DFT results

Ga substituting for Hg in RbHg2F5 (Immm) (1 in 10) was studied in r2SCAN meta-GGA, where its a-axis lattice constant equals 3.571 Å, its cell length b equals 5.897 Å, its c-axis length equals 12.20 Å, its average distance from the dopant site to its 7 nearest neighbors equals 2.178 Å and its per-atom volume change ΔV/V0 equals 0.267 %.
Bi-site Sn in rhombohedral Ba2LuBiO6 (barium lutetium bismuth oxide) (R-3) (1 in 4) was studied in r2SCAN meta-GGA, where its a-axis lattice constant equals 6.036 Å, its c-axis length equals 14.69 Å, its average distance from the dopant site to its 6 nearest neighbors equals 2.077 Å and its per-atom volume change ΔV/V0 equals -0.757 %.
Within r2SCAN meta-GGA, Na substituting for Zr in Mg2ScZrAu2Ag2 (P-4m2) (1 in 4) is found to have an a-axis lattice constant of 4.726 Å, a c-axis length of 6.703 Å, an average distance from the dopant site to its 8 nearest neighbors of 2.980 Å and a per-atom volume change ΔV/V0 of 0.315 %.
Within r2SCAN meta-GGA, Cd-site Sb (site 2 of 2) in monoclinic MgCd2Zn3Se6 (magnesium cadmium zinc selenide) (Cm) (1 in 6) is found to have an a-axis lattice constant of 15.63 Å, a cell length b of 4.106 Å, a c-axis length of 9.870 Å, an average distance from the dopant site to its 4 nearest neighbors of 2.842 Å and a per-atom volume change ΔV/V0 of 0.916 %.
Sc-site Hf (next to 12 Al, 1 La and 3 Sc) in trigonal La-Sc-Al compound LaSc3Al8 (P3m1) (1 in 9) was studied in r2SCAN meta-GGA, where its a-axis lattice constant equals 5.422 Å, its c-axis length equals 8.988 Å, its average distance from the dopant site to its 16 nearest neighbors equals 3.180 Å and its per-atom volume change ΔV/V0 equals -0.495 %.
Cr-site Ti (8-fold site) in trigonal Cr4VTe8 (chromium vanadium telluride) (P-3m1) (1 in 8) was studied in DFT (PBEsol), where its a-axis lattice constant equals 7.819 Å, its c-axis length equals 5.836 Å, its average distance from the dopant site to its 8 nearest neighbors equals 2.767 Å and its per-atom volume change ΔV/V0 equals 0.691 %.
Within r2SCAN meta-GGA, rhombohedral Mn3GaC (manganese gallium carbide) (R-3m) is found to have an a-axis lattice constant of 5.618 Å and a c-axis length of 6.877 Å.
orthorhombic Pd-Zn compound PdZn5 (Cmmm) was studied in r2SCAN meta-GGA, where its a-axis lattice constant equals 3.834 Å, its cell length b equals 11.60 Å, its c-axis length equals 3.745 Å, its crystallographic density Dx equals 8.637 g/cm^3, its mean nearest-neighbour (NN) spacing equals 2.680 Å and its minimum interatomic distance equals 2.680 Å.